formula & space group & system & theory & remark & result \\
\hline
tetragonal Mg₂CuAgSb₂ & I-4c2 & - & DFT (r2SCAN) & - & magnetic moment 0.00 μB/atom \\
hexagonal Zr₂S(10-10) & P6₃/mmc & - & DFT (r2SCAN) & - & work function 4.14 eV \\
monoclinic Na₂TiSe₃ & C2/m & - & r2SCAN+rVV10 & - & calculated density 4.17 g/cc; energy relative to the most stable decomposition products -24 meV atom⁻¹; atomisation energy per atom 3.90 eV per atom \\
hexagonal LiLuIr₂Sn₂ & P6₃/mmc & - & DFT (PBEsol) & - & modulus of rigidity 38 GPa; modulus of elasticity in tension 104 GPa \\
tetragonal HfTa₇Ge₈As₇Se & P4mm & - & Meep, on r2SCAN & - & extinction ratio of the wire grid at 365 nm 56.8 dB; transmittance of the wire-grid polariser at a wavelength of 365 nm 59 % \\
tetragonal CaPdSi₃ & I4mm & - & DFT (r2SCAN) & - & bulk elastic modulus 99 GPa \\
Fe3GaAl & R-3m & - & r2SCAN+DMFT at 600 K with a fixed double counting & - & paramagnetic DMFT electronic thermal conductivity at 600 K 9.8 W/m-K \\
tetragonal TaBO₄ & I4₁/amd & temperature: 300 & hybrid DFT (HSE06) & - & lattice part of the thermal conductivity parallel to c at 300 K (Boltzmann transport theory, HSE06 hybrid DFT) 55.76 W/m-K \\
monoclinic BaSrBiInO₆ & P2₁ & - & DFT (r2SCAN) & - & calculated density 7.27 g/cc; energy relative to the most stable decomposition products 9 meV atom⁻¹; atomisation energy per atom 4.69 eV per atom \\
Zr4Mo3Re3Tc2 & Amm2 & - & DFT (r2SCAN) & - & magnetic moment 0.00 μB/atom \\
orthorhombic Li₃Mg₃Pd₃Si₂P & Imm2 & - & DFT (r2SCAN) & - & ω_p,mid/ω_p,max (principal values) 0.92; planar-surface α_s 50 %; visible light transmittance of a film 10 nm thick 56 %; plasmonic figure of merit −ε′/ε″ at 633 nm 0.00; R at 633 nm 21 %; 633 nm reflectivity contrast between light polarizations 4 points \\
Ti4NbN3 & P63/mmc & - & DFT (r2SCAN) & - & calculated density 5.81 g/cc; energy relative to the most stable decomposition products 66 meV atom⁻¹; atomisation energy per atom 6.42 eV per atom; Fermi-level density of states 0.77 per eV per atom \\
tetragonal BaNd₂PdO₅ & P4/mbm & - & DFT (r2SCAN) & - & κ_L along the highest-κ direction at 300 K (r2SCAN, BTE) 3.22 W/m-K \\
cubic Y₄RhAl₁₂ & Im-3m & - & DFT (r2SCAN) & - & calculated density 4.09 g/cc; energy relative to the most stable decomposition products 22 meV atom⁻¹; atomisation energy per atom 4.42 eV per atom; Fermi-level density of states 0.27 per eV per atom \\
orthorhombic Ho₄In₂O₉ & Cmc2₁ & - & hybrid DFT (HSE06) & 4f moments left out & magnetic moment 0.00 μB/atom \\
triclinic (C₂H₆)(CH₄)(HCl)₂(PBrF₂) & P-1 & - & G0W0 from r2SCAN & - & calculated G0W0 direct quasiparticle gap 8.73 eV \\
Heusler Co₂MnGa & - & - & DFT (r2SCAN) & - & calculated density 8.81 g/cc; energy relative to the most stable decomposition products -1 meV atom⁻¹; atomisation energy per atom 4.09 eV per atom; Fermi-level density of states 0.59 per eV per atom \\
spinel MgGa₂O₄ & Fd-3m & carriers: electrons & a model fitted to full electron-phonon transport (PBEsol, on bands fitted to HSE06's) & - & optimal orientation-averaged n-type S²σ from a model fitted to full e-ph matrix elements 6.1 μW/(cm K²) \\
Mg19CoO20 & P4/mmm & - & r2SCAN+U & - & modulus of rigidity 132 GPa; modulus of elasticity in tension 313 GPa \\
orthorhombic LaY(BO₃)₂ & Pmn2₁ & - & MPB, on r2SCAN with the gap of HSE06 & - & lower wavelength bound of a waveguide's anomalous-dispersion regime 541 nm \\
ScZrMo2C4 & P-3m1 & - & DFT (PBEsol) & - & mean atomic volume 11.0 Å³/atom \\
hexagonal Ti₂Ta₂PtC₃ & P6₃/mmc & - & DFT (r2SCAN) & - & mean atomic volume 12.2 Å³/atom \\
monoclinic SiP & Cm & - & DFT (r2SCAN) & - & magnetic moment 0.00 μB/atom \\
monoclinic Ca₅Hg₇O₁₂(001) & C2/c & - & DFT (r2SCAN) & may be polar & specific surface energy 1.07 J/m^2 \\